Simulation summary

Task: estimate the LC-ωPBE-D3(BJ)/SMD//B3LYP-D4 result for the aqueous cleavage of the Si-O bond of Si(C2H5)(OH)2-OSiH3 (a cluster model of a low-k film or a silane's monolayer) by HF (extra explicit waters: 3, etchant: 1 M, mechanism: associative) (remark: this method missed its lab check; the change with temperature is unreliable).
Answer: log10 of the Eyring rate constant per bond (s⁻¹) at 80 °C and 1 M etchant 0.4

Task: estimate the r2SCAN-D4/SMD//B3LYP-D4 result for aqueous Sn-O scission with F⁻ as the etching species (Sn(OH)₃-OSn(OH)₃ cluster for SnO₂) (pathway with the entering group first bound to the metal, at 1 M etchant with 2 more explicit waters) (remark: this method missed its lab check; the change with temperature is unreliable; the metal has fewer neighbors than in many solids, so may react far more easily than its film; the metal may hold too few waters; ωB97M-V's barriers on metals are below measured ones; forms with a further bridge, which can be much lower, were left out).
Answer: log10 of the Eyring rate constant per bond (s⁻¹) at 80 °C and 1 M etchant 6.2

Task: estimate the LC-ωPBE-D3(BJ)/SMD//B3LYP-D4 result for the aqueous cleavage of the Si-N bond of Si(OPO(OH)2)(OH)2-NHSiH3 (a cluster model of nitride in phosphoric acid) by H3PO4 (extra explicit waters: 3, etchant: 1 M, mechanism: associative) (remark: this method missed its lab check; the change with temperature is unreliable; ωB97M-V's Si-N barriers are far below those from measured etch rates).
Answer: log10 of the Eyring rate constant per bond (s⁻¹) at 80 °C and 1 M etchant 7.7 and log10 of the Eyring rate constant per bond (s⁻¹) at 160 °C and 1 M etchant 8.6

Task: estimate the r2SCAN-D4/SMD//B3LYP-D4 result for the aqueous-phase attack of the H₂F₃⁻ ion that cleaves the Si–N bond of Si(OH)₃-NH₂ (a cluster representing silicon nitride) (extra explicit waters: 3, etchant: 1 M, mechanism: associative) (remark: this method missed its lab check; the change with temperature is unreliable; ωB97M-V's Si-N barriers are far below those from measured etch rates).
Answer: log10 of the Eyring rate constant per bond (s⁻¹) at 80 °C and 1 M etchant 9.5

Task: estimate the LC-ωPBE-D3(BJ)/SMD//B3LYP-D4 result for ethylenediamine-mediated aqueous Si–N bond hydrolysis in the Si(OH)₃-NH₂ cluster model of SiN_x (extra explicit waters: 3, etchant: 1 M, mechanism: associative) (remark: this method missed its lab check; the change with temperature is unreliable; ωB97M-V's Si-N barriers are far below those from measured etch rates).
Answer: log10 of the Eyring rate constant per bond (s⁻¹) at 80 °C and 1 M etchant 5.2

Q: What does PBE0-D3(BJ)/SMD//B3LYP-D4 give for the breaking of the silicon-silicon bond in SiH(SiH₃)₂-SiH₃ (a molecular model of silicon) by the OH⁻ ion in water (extra explicit waters: 3, etchant: 1 M, mechanism: associative) (remark: this method missed its lab check; the change with temperature is unreliable)?
A: The log10 of the Eyring rate constant per bond (s⁻¹) at 80 °C and 1 M etchant is 1.2.

Q: What does LC-ωPBE-D3(BJ)/SMD//B3LYP-D4 give for aqueous Si-Ge scission with F⁻ as the etching species (SiH(GeH₃)₂-GeH₃ cluster for SiGe) (extra explicit waters: 3, etchant: 1 M, mechanism: associative) (remark: this method missed its lab check; the change with temperature is unreliable; ωB97M-V's barriers for Ge and SiGe are far above those from measured etch rates)?
A: The log10 of the Eyring rate constant per bond (s⁻¹) at 80 °C and 1 M etchant is -5.3.

Task: estimate the LC-ωPBE-D3(BJ)/SMD//B3LYP-D4 result for the aqueous cleavage of the Si-H bond of Si(SiH3)(PH2)(OH)-H (a cluster model of silicon with phosphorus) by HF (extra explicit waters: 3, etchant: 1 M, mechanism: associative) (remark: this method missed its lab check; the change with temperature is unreliable).
Answer: log10 of the Eyring rate constant per bond (s⁻¹) at 80 °C and 1 M etchant 1.4

Q: What does ωB97M-V/C-PCM//B3LYP-D4 give for the aqueous cleavage of the Si-Si bond of SiH2(SiH3)-SiH3 (a cluster model of silicon) by F⁻ (1 further explicit water, etchant at 1 mol/L, associative path) (remark: this method missed its lab check; the change with temperature is unreliable; rough, as its top isn't a saddle; with so few waters the separated reactants lie too high, so the etchant seems too reactive)?
A: The log10 of the Eyring rate constant per bond (s⁻¹) at 80 °C and 1 M etchant is 3.8.

Task: estimate the DLPNO-CCSD(T)/CBS//B3LYP-D4 plus ωB97M-V/SMD solvation result for the aqueous-phase Si-O bond-breaking reaction between the H₂F₃⁻ anion and Si(OH)₃-OH (extra explicit waters: 3, etchant: 1 M, mechanism: associative) (remark: this method missed its lab check; the change with temperature is unreliable).
Answer: log10 of the Eyring rate constant per bond (s⁻¹) at 80 °C and 1 M etchant 4.4

Task: estimate the r2SCAN-D4/SMD//B3LYP-D4 result for the attack of water that breaks the Si–Si bond of the SiGeSn cluster model Si(SiH₃)(SnH₃)(OH)-SiH₃ in the aqueous phase (3 additional explicit water molecules, pure water, direct pathway without an adduct) (remark: this method missed its lab check; the change with temperature is unreliable).
Answer: log10 of the pseudo-first-order Eyring rate constant per bond in s⁻¹ at 80 °C in pure water -5.3 and log10 of the pseudo-first-order Eyring rate constant per bond in s⁻¹ at 160 °C in pure water -3.6

Task: estimate the r2SCAN-D4/SMD//B3LYP-D4 result for the aqueous cleavage of the Zn-O bond of Zn(OH)(H2O)2-OZn(OH)(H2O)2 (a cluster model of an oxide of In, Ga, Zn or Sn, such as IGZO or ITO) by H3PO4 (3 further explicit waters, etchant at 1 mol/L, a path on which the metal first binds the new group) (remark: this method missed its lab check; the change with temperature is unreliable; the metal has fewer neighbors than in many solids, so may react far more easily than its film; the metal may hold too few waters; ωB97M-V's barriers on metals are below measured ones; forms with a further bridge, which can be much lower, were left out).
Answer: log10 of the Eyring rate constant per bond (s⁻¹) at 80 °C and 1 M etchant 8.9 and log10 of the Eyring rate constant per bond (s⁻¹) at 160 °C and 1 M etchant 9.7

Task: estimate the r2SCAN-D4/SMD//B3LYP-D4 result for aqueous Si–N cleavage of the Si(NH₂)₃-NHSiH₃ cluster model of SiN_x with water as the reactant and NH₃ as the promoter (extra explicit waters: 3, etchant: 1 M, mechanism: associative) (remark: this method missed its lab check; the change with temperature is unreliable; ωB97M-V's Si-N barriers are far below those from measured etch rates).
Answer: log10 of the Eyring rate constant per bond (s⁻¹) at 80 °C and 1 M etchant 3.6

Q: What does r2SCAN-D4/SMD//B3LYP-D4 give for the cleavage of the Si–O bond by aqueous HF₂⁻ in the Si(OSiH₃)₂(OH)-OSiH₃ cluster model of SiO₂ (extra explicit waters: 3, etchant: 1 M, mechanism: associative) (remark: this method missed its lab check; the change with temperature is unreliable)?
A: The log10 of the Eyring rate constant per bond (s⁻¹) at 80 °C and 1 M etchant is 5.2.

Task: estimate the DLPNO-CCSD(T)/CBS//B3LYP-D4 plus ωB97M-V/SMD solvation result for the reaction of HF(aq) with the low-k SiOCH model cluster Si(CH₃)₂(OH)-CH₃ that cleaves the Si–C bond (microsolvated by 3 additional H2O, c(etchant) = 1 mol/L, dissociative path) (remark: this method missed its lab check; the change with temperature is unreliable).
Answer: log10 of the Eyring rate constant per bond (s⁻¹) at 80 °C and 1 M etchant -13.4

Task: estimate the LC-ωPBE-D3(BJ)/SMD//B3LYP-D4 result for the breaking of the silicon-silicon bond in SiF₃-SiH₃ (a molecular model of silicon) by the HF₂⁻ ion in water (extra explicit waters: 3, etchant: 1 M, mechanism: associative) (remark: this method missed its lab check; the change with temperature is unreliable).
Answer: log10 of the Eyring rate constant per bond (s⁻¹) at 80 °C and 1 M etchant 1.3